Calculated properties

| Crystal | Space group | Case | Method | Remark | Result |
|---|---|---|---|---|---|
| GeSi4C5 | R3m | at 0.5 GPa | DFT-r2SCAN | - | electronic density of states near the Fermi level (within about 0.2 eV) 0.156 states/eV per atom |
| WVSe₄ | P-6m2, #187 | under uniaxial strain of -2.25% in the [1-100] direction | PBE+D3(BJ) | - | electronic density of states near the Fermi level (within about 0.2 eV) 0.268 states/eV per atom; spin polarization near EF -22.58 %; largest on-site spin moment 0.820 μ_B; E_strain 5.288 meV per atom; stress along the uniaxial loading direction (positive for tension) -3.801 GPa |
| Ga₂AlPAs₂ | Pm, #6 | - | DFT-PBE | - | lowest zone-center optical phonon frequency (negative if imaginary) 60.71 cm-1 |
| CoPdSi | P-62m, #189 | ferromagnetic order | DFT-r2SCAN | doubtful: it includes the strain energy of another functional's geometry | ΔHf -0.4 eV per atom |